## beta-gallium oxide (C2/m, #12), lithium substitutional on gallium complexed with a zirconium substitutional on gallium, charge +1, spin 1, on the Ga site with 4 O at a mean 1.84 Å and the Ga site with 6 O at a mean 2.00 Å, about C1 symmetry, nucleus: O with 2 Ga at 1.89 to 2.01 Å and 1 Li at 1.92 Å, 2.99 Å from the atom with the most spin
HSE06 results
principal ¹⁷O hyperfine value (smallest in size): 33.9 MHz
principal ¹⁷O hyperfine value (middle in size): 34.7 MHz
principal ¹⁷O hyperfine value (largest in size): -157 MHz
core-polarization part of the isotropic ¹⁷O hyperfine coupling: 54.5 MHz

## Ga-doped ZnTe (F-43m, 5.6×10²⁰ cm⁻³, 3.12% of Zn sites substituted), periodic array of neutral dopants, at the undoped r2SCAN+rVV10 lattice, no spin-orbit coupling
r2SCAN results
remark: not checked against measurements; its carriers are neither clearly free nor bound
magnetic moment per dopant: 0.95 μB
magnetic moment on Ga: 0.24 μB
magnetic moment on Ga's neighbors: 0.38 μB

## 4H-silicon carbide (P6₃mc, #186), gallium substitutional on silicon complexed with a titanium substitutional on silicon, 4H polytype, charge 0, spin 1/2, on the hexagonal site of Si and the quasi-cubic site of Si, about Cs symmetry, nucleus: C with 3 Si at 1.85 to 1.88 Å and 1 Ga at 2.02 Å, with the most spin, mean of 2 alike
PBEsol on HSE06 geometries results
remark: probably depends on the cell's size
isotropic ¹³C hyperfine coupling a: 6.78 MHz
axial ¹³C hyperfine coupling b (A∥ = a + 2b): 10.3 MHz
net spin on the atom (in its Voronoi cell): 0.103 electrons

## amorphous InGaZnO₄ with one added Au atom, charge +3, Fermi level at mid-gap, mean over cells' lowest sites
PBEsol on r2SCAN geometries results
remark: not checked against measurements; a learned potential made the glass
solution energy (against bulk Au): 0.97 eV
solution energy (against a free Au atom): -2.76 eV